Simulation summary

formula; space group; case; method; formation enthalpy [eV]
ordered Ge₀.₆Si₀.₄; #141; neutral Si antisite on the Ge site (next to 4 Ge), Ge-rich limit, 30-atom supercell; PET-OMAD-S (machine-learned potential); -0.02
La2IrAu3Ga4; P-4m2; neutral Au-on-Ga antisite (site 2 of 3), 30-atom cell, from the pure elements; PET-OMat-S (machine-learned potential); 0.34